Calculations on the H interstitial at the a-SiO2/a-InGaZnO4 interface, structural model 2 (distance to interface 2 = 2.0 Å, in a-SiO2, CN(O) = 1 at q = +1, CN(Ga) = 1 and CN(In) = 1 at q = -1) with TASK (remark: one site in one model; one charge is only metastable; its depth differs with its charge; the same calculation in HSE06 missed its lab check) yield a (+1/-1) charge transition level above the VBM of amorphous InGaZnO4 of 2.53 eV.